Within TASK, ZrNiAs in Cmcm (+1.6% biaxial strain in the (001) plane) is found to have a DOS near E_F (about ±0.2 eV) of 0.737 states/eV per atom.

Within HSE06, hexagonal TiNi₃SiGe in P6̄m2 (at p = 6 GPa) is found to have a DOS near E_F (about ±0.2 eV) of 0.366 states/eV per atom.

Within r²SCAN, CoRu8 in I4/mmm is found to have a DOS near E_F (about ±0.2 eV) of 1.065 states/eV per atom.

Within r2SCAN+SOC, orthorhombic titanium monoboride in Pnma is found to have a DOS near E_F (about ±0.2 eV) of 0.458 states/eV per atom.

Within LDA, orthorhombic ZrCuAl in Imma is found to have a DOS near E_F (about ±0.2 eV) of 1.156 states/eV per atom.

trigonal AgBi₂ in P3̄m1 (lattice fixed to that of HgBi₂) was studied in mBEEF, where its DOS near E_F (about ±0.2 eV) equals 0.505 states/eV per atom.

tetragonal NiPt₅ in P4/mmm was studied in LDA, where its DOS near E_F (about ±0.2 eV) equals 1.786 states/eV per atom, its electron spin polarization in an energy window around E_F equals -5.95 %, its maximum spin magnetic moment on a single atom equals 0.370 μB and its orbital contribution to the magnetic moment of the most magnetic element equals 0.003 μB.

Within PBEsol, tetragonal Sr₂FeTaO₆ in P4/mmm is found to have a DOS near E_F (about ±0.2 eV) of 0.269 states/eV per atom, an electron spin polarization in an energy window around E_F of -43.52 % and a maximum spin magnetic moment on a single atom of 3.107 μB.